Computed values

r²SCAN run on O vacancy with added S near the amorphous SiO2/amorphous InGaZnO4 interface (model 2), at a depth of 1.7 Å in amorphous SiO2 from interface 1 (remark: one site in one model; shallow levels aren't counted) finished: stable charge state q at E_F = E_V (amorphous InGaZnO4) = 2 e, equilibrium defect charge in the n-type limit, E_F = E_C of amorphous InGaZnO4 = 0.00 e